Q: What does B3LYP-D4/C-PCM give for Si-O bond breaking by HF2⁻(aq) in a cluster model of hydrogen silsesquioxane (SiH(OSiH3)2-OSiH3) (associative attack at 1 molar etchant, with 3 more water molecules included explicitly) (remark: this method missed its lab check)?
A: The Gibbs energy rise at 25 °C (between the two points that set ωB97M-V's barrier) is 65.8 kJ/mol.

Task: estimate the r²SCAN+rVV10 result for the reaction C(CH3)3* → H* + CH2C(CH3)2(g) (β-hydride elimination; the group's β H atom goes to a surface P atom that is bonded to its site) at two bonded surface atoms (In-C(CH3)3 and bare P) on InP (110) surface, otherwise clean (periodic surface cell, 1.47 nm²).
Answer: zero-point correction to the reaction energy (to the separated products) -0.10 eV

Task: estimate the binary-encounter-Bethe (BEB) theory on G0W0 levels//ωB97X-D3(BJ) result for gaseous SiI(NMe2) (name: (dimethylamido)iodosilicon) (remark: not checked against measurements).
Answer: electron energy at the peak of the ionization cross section 62 eV

Task: estimate the r²SCAN+rVV10 result for the ligand transfer F* + GeCl4 → Cl* + GeFCl3, which hands Cl to the added Al atom (originally bonded to 5 F) on α-AlF3(01-12) with a single AlF3 ad-unit (1.92 nm^2 surface supercell).
Answer: zero-point correction to the activation barrier (from the adsorbed state) -0.02 eV, zero-point correction to the transition-state energy (relative to the separated reactants) 0.00 eV and zero-point correction to the adsorption energy before reaction 0.02 eV

Q: What does r²SCAN + transition-state theory give for V_O in a-In-Ga-Zn-O (In:Ga:Zn = 3:1:1) (realization no. 7 of the 168-atom cell) (remark: a learned potential made the glass; not checked against measurements; corrected for the glass's own relaxation)?
A: The activation energy of the defect's diffusivity (charge +2, 100 to 400 °C) is 1.18 eV and the log10 of the diffusivity's Arrhenius prefactor in cm²/s (charge +2, 100 to 400 °C) is -0.4.

Q: What does rev-vdW-DF2 give for Si2H6 adsorbed on Si-terminated IrSi(011) (axes b < a < c) precovered with 4.4 PF3 per nm² (cell cross-section 1.57 nm^2) (remark: this method missed its lab check on clean surfaces)?
A: The adsorption energy (negative if bound) is -0.33 eV.

Task: estimate the DD-PBE0 on HSE06 geometries result for Mg(Si) in 3C-SiC (3C polytype, charge -1, spin 1/2, about C3v symmetry, nucleus: C with 4 Si at 1.88 to 1.89 Å, 2.89 Å from the atom with the most spin, mean of 3 alike).
Answer: isotropic ¹³C hyperfine coupling a 12.4 MHz, axial ¹³C hyperfine coupling b (A∥ = a + 2b) 5.77 MHz and net spin on the atom (in its Voronoi cell) 0.052 electrons

Q: What does HSE06 on r²SCAN geometries give for the recoil ejection of Cl from the surface of Si0.5Ge0.5(100) (2×1), H-capped on every dimer atom, with 4.9 nm⁻² of the H exchanged for Cl (momentum imparted along the outward normal to the topmost atom, Cl, held to the surface by 1 Cl-Ge bond, 1.22 nm² surface cell at 0 K) (remark: not checked against measurements)?
A: The frozen-atom removal energy (to take neutral Cl far away with every atom frozen) is 3.56 eV.

Q: What does HSE06 give for C(O)-V(O) in ferroelectric orthorhombic HfO2 (S = 1/2 center of charge +3 and roughly C1 symmetry, on one O site coordinated by 3 Hf at 2.10 Å on average and another by 4 Hf at 2.18 Å on average) (remark: the electron may be partly the host's own)?
A: The net spin on all the C atoms is 0.66 electrons, the net spin on all the Hf atoms is 0.11 electrons and the net spin on all the O atoms is 0.23 electrons.

Q: What does r²SCAN+rVV10 give for one HCl molecule in amorphous GeSe2 (at one cell's bottleneck, centred 2.49 Å from the nearest atom of the undisturbed glass, closest contact H to Se 2.13 Å) (remark: a learned potential made the glass; one of the path's saddles is unconfirmed, so the barrier may be too low)?
A: The length of the hop over the barrier is 5.3 Å, the largest net move of an atom of the glass in the hop over the barrier is 1.0 Å, the barrier of that single hop from its shallower side (at coarser settings) is 0.37 eV and the barrier of that single hop from its deeper side (at coarser settings) is 0.98 eV.

Q: What does DD-PBE0 on HSE06 geometries give for Se(O) in monoclinic ZrO2 (charge +3, spin 1/2, on the O site with 3 Zr at a mean 2.09 Å, about C1 symmetry, nucleus: O with 3 Zr at 2.07 to 2.18 Å, 2.49 Å from the atom with the most spin) (remark: this charge is never the stable one)?
A: The isotropic ¹⁷O hyperfine coupling a is -29.9 MHz, the axial ¹⁷O hyperfine coupling b (A∥ = a + 2b) is -21.9 MHz, the quadrupole coupling eQVzz/h of ¹⁷O is -1.64 MHz and the net spin on the atom (in its Voronoi cell) is 0.134 electrons.

Q: What does r²SCAN on r²SCAN+rVV10 geometries give for the reaction Y-O + NH3 → Y-NH2 + H-O of one molecule with one Y-O bond in Y2O3 (amorphous) (site: one bond selected for low TS energy, length: 2.12 Å, attacked Y neighbours: 5 O, leaving O neighbours: 4 Y, angles to the bond at O: 96°, 98°, 160°) (remark: barely checked against measurements; a learned potential made the glass; other bonds change too; probably about 0.2 eV too low, to judge by coupled cluster on molecules; the search is unsure in glasses with a metal; next to no barrier is left with zero-point energy; the attacked bond doesn't fully break)?
A: The activation barrier (from the molecule's lowest state beside the bond) is 0.10 eV.

Task: estimate the LAK ΔSCF on r²SCAN geometries result for a Zn atom (with a share of the trapped electrons; neighbours O at 2.00, 2.04 and 2.07 Å; nearest metal Zn at 2.82 Å; 1.68 Å from the defect) at an O vacancy (charge 0; the missing O was bonded to 4 Zn; nearest metals Zn at 1.7 Å, Zn at 1.8 Å, Zn at 1.9 Å, Zn at 2.1 Å and Zn at 3.2 Å) in amorphous InZnO_x (In/Zn = 1/5) (remark: not checked against measurements; a learned potential made the glass; it may ionize in a larger cell).
Answer: core-level Zn 2p binding-energy shift (relative to its element's mean in the defect-free film) 0.13 eV

Q: What does r2SCAN give for N(O)-Na(Zn) in wurtzite ZnO (charge +4, C1 symmetry, local vibrational mode: the 3rd highest of 5 found about its light atoms) (remark: its lab check passed, but had no case like this; further local modes may be missing)?
A: The harmonic wavenumber is 839 cm-1 and the harmonic wavenumber (¹⁵N in place of ¹⁴N at the defect's N) is 834 cm-1.

Task: estimate the HSE06 (partly with r²SCAN force constants) + T-matrix result for Co(Al) in wurtzite AlN (q = -1, spin state 2S = 3) (remark: not checked against measurements; the defect's scattering is probably a little low; a charged defect's resonance can depend on the cell's size; leaves out scattering by the defect's spin or reorientation).
Answer: lowest resonant phonon-scattering frequency (sharp or broad, from the scattering phase shifts) 5.0 THz

Q: What does PBEsol ΔSCF on r²SCAN+rVV10 geometries give for a C atom (in C5H4N; bonded to H and 2 C; 3.1 Å above the adsorbate-free surface's top heavy atom; one of 2 alike) of reacted pyridine (split into C5H4N (on O and Pt) and H (on Pt)) on 0.25 ML O(fcc)/Pt(111)-(2×2) (adsorbed at an areal density of 0.94/nm²) (remark: its lab check passed, but had no case like this; other products may be lower)?
A: The core-level C 1s binding energy (from the Fermi level, calibrated to one measured line) is 283.90 eV.